Calculated properties

Task: estimate the B3LYP-D4/C-PCM result for the intermediate in the aqueous cleavage of the Sc-O bond of Sc(OH)2(H2O)-OSi(OH)3 (a cluster model of a silicate of Sc) by HF (3 further explicit waters, etchant at 1 mol/L, a path on which the metal first binds the new group; at this point: with the bond whole and a new group other than water on the metal).
Answer: internuclear distance of the scissile Sc–O bond to the leaving group 2.000 Å, Sc-F bond length (entering group) 1.944 Å and new bond–leaving group bond angle 101 degrees